Calculated properties

Neutral antisite Hf on the Ru sublattice in Hf$_{2}$MoRu (P4/mmm) (periodic cell with 32 atoms) was studied in r²SCAN, where its mean outward shift of the defect site's first shell of neighbours equals 0.100 Å and its largest shift of a host atom equals 0.125 Å.
Y5AgSe3S (Cm) was studied in r²SCAN, where its density equals 5.714 g/cm³, its mean distance to the nearest neighbour equals 2.834 Å, its lattice constant a equals 13.65 Å, its lattice constant b equals 4.006 Å, its lattice constant c equals 10.09 Å and its β of the conventional cell equals 120.1 °.
Within BEEF-vdW, Ca$_{2}$MgAg$_{3}$(10-10) (P-3m1) (13.0 Å thick film) (remark: doubtful) is found to have a density of states within about 0.2 eV of the Fermi level of 0.585 states/eV per atom.
Within GGA-PBEsol, neutral antisite Cu on the Au sublattice (11-fold site) in Au$_{7}$CuAl$_{2}$ (I4/mmm) (periodic cell with 30 atoms) is found to have a density of states within about 0.4 eV of the Fermi level of 0.318 states/eV per atom.
Within LDA, an Au-on-Be substitution in β-beryllium oxide (1/32 substitution) is found to have a net spin moment of the cell of 0.999 μB and a largest spin moment on one atom of 0.464 μB.
Ni$_{3}$Cu$_{4}$(001) (C2/m) (5.2 Å thick film) was studied in r²SCAN, where its density of states within about 0.2 eV of the Fermi level equals 0.701 states/eV per atom, its spin polarisation near the Fermi level equals -52.34 % and its largest spin moment on one atom equals 0.733 μB.
PuRh$_{3}$ (Pm-3m) was studied in GGA-PBEsol, where its density of states within about 0.4 eV of the Fermi level equals 3.509 states/eV per atom.
Within LDA, an isolated sheet of LiZnCl$_{3}$ (Cmc2$_{1}$) (2 ML) is found to have a cleavage energy of 0.19 J/m2.
Within r²SCAN, a H-on-O substitution (site 8 of 8) in beta-bismuth niobate (3.12% H-doped) is found to have a lattice constant a of 5.573 Å, a lattice constant b of 7.716 Å, a lattice constant c of 7.819 Å, a mean distance from the doped site to its 3 nearest neighbours of 2.294 Å and a change in volume per atom of -0.701 %.
A Bi-on-S substitution in chalcopyrite copper aluminum disulfide (1/16 substitution) was studied in GGA-PBEsol, where its computed widest gap near the Fermi level equals 0.741 eV and its computed gap between filled and empty levels equals 0.000 eV. In the lab, undoped CuAlS2 (chalcopyrite, I-42d) shows a band gap of 3.5 eV (direct).
PbTaNbV$_{2}$O$_{11}$ (R3m) was studied in GGA-PBEsol, where its onset of strong absorption (10 per μm) equals 3.108 eV, its reflectance at 589 nm equals 19.48 %, its refractive index at 589 nm equals 2.580, its extinction coefficient at 589 nm equals 0.000, its refractive index at 193 nm equals 1.889 and its extinction coefficient at 193 nm equals 1.371.
Ni substituting for Cu (site 2 of 2) in Cu3Sn (I4/mmm) (1 in 24) was studied in GGA-PBEsol, where its density of states within about 0.4 eV of the Fermi level equals 0.265 states/eV per atom.
Zr$_{5}$Mo(101) (P4/mmm) (12.7 Å thick film) was studied in SOGGA (remark: doubtful: the cells may differ in a second way, such as a distortion that only some of them made, so their differences needn't come from the stated change), where its work function equals 3.37 eV.
Within r²SCAN, Cr$_{5}$Mn (Cmmm) is found to have a density of states within about 0.4 eV of the Fermi level of 0.962 states/eV per atom.
Within PBEsol+DMFT, TiCr$_{2}$S$_{6}$ (C2/m) is found to have a largest lasting moment of a d shell in the paramagnet of 2.530 μB and a largest instantaneous moment of a d shell of 2.931 μB.
A neutral Nb-site vacancy in NbTi$_{3}$Si$_{3}$Ge (Pm) (periodic cell with 32 atoms) was studied in r2SCAN+D3(BJ) (remark: doubtful: the cell, or its vacuum, may be too small for this result), where its density of states within about 0.4 eV of the Fermi level equals 0.479 states/eV per atom.
Within LDA, a (010)-oriented film of TaPt$_{2}$Si$_{3}$ (~9 Å thick, indexed on the ordered crystal's axes) is found to have a work function of 4.07 eV.
Hf$_{2}$SnSiO$_{8}$ (Imm2) was studied in HSE, where its computed band gap equals 4.34 eV.
An As-on-S substitution (4-fold site) in a sheet of HRhS$_{2}$ (1/16 substitution) was studied in GGA-PBEsol (remark: doubtful), where its work function equals 5.29 eV.
Within r²SCAN, HfZrPtSe$_{6}$ (Cm) (remark: doubtful: it includes the strain energy of another functional's geometry) is found to have a formation energy of -1.14 eV/atom.
Within r²SCAN, an In-on-Pd substitution in LaPd$_{2}$Al$_{3}$ (P6/mmm) (1/12 substitution) is found to have a density of states within about 0.4 eV of the Fermi level of 0.410 states/eV per atom.
Within HSE12, the (10-11) surface of Co2Al3 (R-3m) (4.7 Å film) (remark: doubtful: it includes the strain energy of another functional's geometry) is found to have a surface energy of 1.32 J/m2.
Within LDA, Nb4VSn2 (R-3m) is found to have a magnetic moment of 0.14 μB/atom.
Within HSE, CaO$_{3}$(010) (Aea2) (9.1 Å thick film) is found to have a surface energy of 0.58 J/m2.